First-principles data

BaSrPb2O6 (barium strontium lead oxide) (I-42m, No. 121) / SCAN (remark: doubtful: it includes the strain energy of another functional's geometry) / alloy formation enthalpy from the I4/mcm parent compounds BaPbO3 and SrPbO3 1.974 meV atom⁻¹